{"formula": "huntite-type lanthanum scandium borate", "case": "absolute temperature 300 K", "xc": "r2SCAN meta-GGA", "a-axis lattice thermal conductivity of a single 100 nm grain [W/(m·K)]": 2.7, "intragrain lattice thermal conductivity along b for a grain size of 100 nm [W/(m·K)]": 2.7, "single-grain lattice thermal conductivity κl (c axis, 100 nm grain) [W/(m·K)]": 2.5}
{"formula": "orthorhombic Sr2EuCu2GaO7", "sg": "Ima2", "case": "absolute temperature 300 K", "xc": "r2SCAN meta-GGA", "a-axis lattice thermal conductivity of a single 100 nm grain [W/(m·K)]": 1.7, "intragrain lattice thermal conductivity along b for a grain size of 100 nm [W/(m·K)]": 2.9, "single-grain lattice thermal conductivity κl (c axis, 100 nm grain) [W/(m·K)]": 3.5}
{"formula": "orthorhombic ZrP2S7", "sg": "Fddd", "case": "absolute temperature 300 K", "xc": "r2SCAN+rVV10", "a-axis lattice thermal conductivity of a single 100 nm grain [W/(m·K)]": 1.1, "intragrain lattice thermal conductivity along b for a grain size of 100 nm [W/(m·K)]": 1.4, "single-grain lattice thermal conductivity κl (c axis, 100 nm grain) [W/(m·K)]": 1.6}
{"formula": "Ca2NbWO6", "sg": "P21/c", "case": "at 600 K", "xc": "r2SCAN+U", "a-axis lattice thermal conductivity of a single 100 nm grain [W/(m·K)]": 2.5, "intragrain lattice thermal conductivity along b for a grain size of 100 nm [W/(m·K)]": 2.5, "single-grain lattice thermal conductivity κl (c axis, 100 nm grain) [W/(m·K)]": 2.4}
{"formula": "BaCaGe", "sg": "P4/nmm", "case": "at 600 K", "xc": "r2SCAN meta-GGA", "a-axis lattice thermal conductivity of a single 100 nm grain [W/(m·K)]": 0.92, "intragrain lattice thermal conductivity along b for a grain size of 100 nm [W/(m·K)]": 0.92, "single-grain lattice thermal conductivity κl (c axis, 100 nm grain) [W/(m·K)]": 0.45}
{"formula": "orthorhombic SrYCuTe2Se", "sg": "Cmcm", "case": "absolute temperature 300 K", "xc": "r2SCAN+rVV10", "a-axis lattice thermal conductivity of a single 100 nm grain [W/(m·K)]": 2.0, "intragrain lattice thermal conductivity along b for a grain size of 100 nm [W/(m·K)]": 0.97, "single-grain lattice thermal conductivity κl (c axis, 100 nm grain) [W/(m·K)]": 1.4}
{"formula": "tetragonal LaOI (lanthanum oxide iodide)", "sg": "P4/nmm", "case": "absolute temperature 300 K", "xc": "r2SCAN+rVV10", "a-axis lattice thermal conductivity of a single 100 nm grain [W/(m·K)]": 5.9, "intragrain lattice thermal conductivity along b for a grain size of 100 nm [W/(m·K)]": 5.9, "single-grain lattice thermal conductivity κl (c axis, 100 nm grain) [W/(m·K)]": 0.85}
{"formula": "BiCuO3", "sg": "P21/c", "case": "at 600 K", "xc": "r2SCAN meta-GGA", "a-axis lattice thermal conductivity of a single 100 nm grain [W/(m·K)]": 1.5, "intragrain lattice thermal conductivity along b for a grain size of 100 nm [W/(m·K)]": 1.9, "single-grain lattice thermal conductivity κl (c axis, 100 nm grain) [W/(m·K)]": 0.84}
{"formula": "double perovskite La2MgZrO6", "case": "absolute temperature 600 K", "xc": "r2SCAN meta-GGA", "a-axis lattice thermal conductivity of a single 100 nm grain [W/(m·K)]": 1.8, "intragrain lattice thermal conductivity along b for a grain size of 100 nm [W/(m·K)]": 1.6, "single-grain lattice thermal conductivity κl (c axis, 100 nm grain) [W/(m·K)]": 1.8}
{"formula": "EuHfS3", "sg": "Pnma", "case": "at 300 K", "xc": "r2SCAN meta-GGA", "a-axis lattice thermal conductivity of a single 100 nm grain [W/(m·K)]": 2.0, "intragrain lattice thermal conductivity along b for a grain size of 100 nm [W/(m·K)]": 1.7, "single-grain lattice thermal conductivity κl (c axis, 100 nm grain) [W/(m·K)]": 1.7}
{"formula": "tetragonal VTe (vanadium monotelluride)", "sg": "P4/nmm", "case": "absolute temperature 300 K", "xc": "r2SCAN+rVV10", "a-axis lattice thermal conductivity of a single 100 nm grain [W/(m·K)]": 8.2, "intragrain lattice thermal conductivity along b for a grain size of 100 nm [W/(m·K)]": 8.2, "single-grain lattice thermal conductivity κl (c axis, 100 nm grain) [W/(m·K)]": 0.93}
{"formula": "orthorhombic SnGeSe2", "sg": "Pmn21", "case": "absolute temperature 300 K", "xc": "r2SCAN+rVV10", "a-axis lattice thermal conductivity of a single 100 nm grain [W/(m·K)]": 3.5, "intragrain lattice thermal conductivity along b for a grain size of 100 nm [W/(m·K)]": 0.52, "single-grain lattice thermal conductivity κl (c axis, 100 nm grain) [W/(m·K)]": 1.5}